DFT results

- tetragonal RbTeO3 (I4mm), gap: HSE06, wavelength: 589, thickness: 500: DFT-r2SCAN calculated Kane energy at the minimum direct band gap 2.31 eV
- tetragonal AlSbO4 (aluminium antimonate) (P-421m), gap: G0W0, wavelength: 589, thickness: 500: DFT-r2SCAN calculated Kane energy at the minimum direct band gap 0.00 eV
- tetragonal TaBO4 (tantalum orthoborate) (I41/a), gap: HSE06, wavelength: 400, thickness: 500: DFT-r2SCAN calculated Kane energy at the minimum direct band gap 1.93 eV
- Hf2TiNb3O9N3 (P21), gap: HSE06, wavelength: 589, thickness: 500: DFT-r2SCAN calculated Kane energy at the minimum direct band gap 0.38 eV
- orthorhombic Ca5In2P6 (Pbam), gap: G0W0, wavelength: 589, thickness: 50: DFT-r2SCAN calculated Kane energy at the minimum direct band gap 0.00 eV
- monoclinic Sn23O44 (C2/m): DFT-r2SCAN calculated Kane energy at the minimum direct band gap 0.22 eV
- BaSr7Ac8Ga8Ti8O48 (F-43m), gap: own, wavelength: 266, thickness: 500: DFT-r2SCAN calculated Kane energy at the minimum direct band gap 0.00 eV
- hexagonal Al3NbO6 (P63/mmc): r²SCAN+rVV10 calculated Kane energy at the minimum direct band gap 2.15 eV
- monoclinic CaHg(O2)2 (P21/c): DFT-r2SCAN calculated Kane energy at the minimum direct band gap 0.03 eV
- orthorhombic GaO (gallium(II) oxide) (Pbca), gap: G0W0, wavelength: 589, thickness: 500: DFT-r2SCAN calculated Kane energy at the minimum direct band gap 4.42 eV
- monoclinic ordered AgInTe1.5S0.5 (C2): r²SCAN+rVV10 calculated Kane energy at the minimum direct band gap 2.71 eV
- rhombohedral ordered MgTe0.5S0.5 (R3m): r²SCAN+rVV10 calculated Kane energy at the minimum direct band gap 0.90 eV
- Li2C2O4 (P21/c), gap: HSE06, wavelength: 589, thickness: 500: DFT-r2SCAN calculated Kane energy at the minimum direct band gap 0.19 eV
- monoclinic Ba2AuO3 (C2/m): DFT-r2SCAN calculated Kane energy at the minimum direct band gap 3.23 eV
- monoclinic Hg2SnS2Br2 (P21/c): r²SCAN+rVV10 calculated Kane energy at the minimum direct band gap 0.03 eV
- LiNbO2 (P63/mmc): DFT-r2SCAN calculated Kane energy at the minimum direct band gap 3.03 eV
- orthorhombic Ga5As5H5IBr4 (Pmn21): r²SCAN+rVV10 calculated Kane energy at the minimum direct band gap 5.70 eV
- SrLaTaVO6 (Pc): r²SCAN+U calculated Kane energy at the minimum direct band gap 0.06 eV, calculated absorption onset relative to the band gap 0.31 eV, birefringence (λ = 589 nm) 0.436, 589 nm refractive index 2.94
- triclinic Ge7As7P24 (P-1), gap: HSE06, wavelength: 589, thickness: 500: r²SCAN+rVV10 calculated Kane energy at the minimum direct band gap 0.97 eV
- Zn4InPTe4 (R3m): DFT-r2SCAN calculated Kane energy at the minimum direct band gap 2.22 eV
- Ba2CaZn2As2F4 (I4/mmm), gap: G0W0, wavelength: 193, thickness: 500: DFT-r2SCAN calculated Kane energy at the minimum direct band gap 0.00 eV
- monoclinic bismuth chromite, gap: HSE06, wavelength: 193, thickness: 500: r²SCAN+U calculated Kane energy at the minimum direct band gap 0.00 eV
- tetragonal ZnSb2O4 (zinc antimonite) (P42/mbc): DFT-r2SCAN calculated Kane energy at the minimum direct band gap 0.07 eV
- TlIn7S8 (R3m): r²SCAN+rVV10 calculated Kane energy at the minimum direct band gap 2.44 eV